{"compound": "rock-salt YN", "space_group": "Fm-3m", "method": "DFT (r2SCAN)", "remark": "without LO-TO splitting", "highest optical phonon frequency at Γ [cm^-1]": 197}
{"compound": "YSi3", "space_group": "I4/mmm", "method": "DFT (r2SCAN)", "Y-projected mean phonon frequency [cm^-1]": 134, "Si-projected mean phonon frequency [cm^-1]": 248}